[one-shot HSE06 on r2SCAN+rVV10 orbitals and geometries] unsupported 8-cation-layer (110) slab cleaved from ferroelectric o-HfO₂ (Pca21), c-axis polarization, 5 H₂O added to each side of the slab, in-plane cell area 36 Å² (remark: not checked against measurements; some molecules are loosely bound and turn easily; sensitive to the arrangement of H; the k-mesh can miss a band edge): E_vac − E_CBM(bulk) at the surface with the higher vacuum level = 0.40 eV, depth of the bulk conduction band minimum below vacuum on the lower-vacuum-level side = 0.21 eV
[r2SCAN+rVV10] unsupported 16-cation-layer (110) slab cleaved from ferroelectric o-ZrO₂ (Pca21), polar along c, both faces bare (remark: not checked against measurements; the k-mesh can miss a band edge): bulk-referenced electron affinity (average of the two surfaces) = 1.72 eV
[HSE06 on r2SCAN+rVV10 geometries] free-standing (001) slab of tetragonal (P42/nmc) Hf₀.₅Zr₀.₅O₂ with 6 cation layers, indexed using lattice parameters 3.6, 3.6 and 5.2 Å, Hf planes alternating with Zr planes, 2 additional peroxidic O per 26 Å² on each of the two surfaces (remark: not checked against measurements; the k-mesh can miss a band edge): bulk-referenced electron affinity (average of the two surfaces) = 4.30 eV